{"compound": "LiAg4Cu", "space_group": "Amm2, #38", "method": "DFT (LDA)", "remark": "doubtful: it includes the strain energy of another functional's geometry", "enthalpy of mixing ΔH_mix from the Amm2 end members Ag5Cu and Li5Cu [meV per atom]": -76.64}
{"compound": "Li4AgCu", "space_group": "Amm2, #38", "method": "r²SCAN+SOC", "remark": "doubtful: it includes the strain energy of another functional's geometry", "enthalpy of mixing ΔH_mix from the Amm2 end members Ag5Cu and Li5Cu [meV per atom]": -88.86}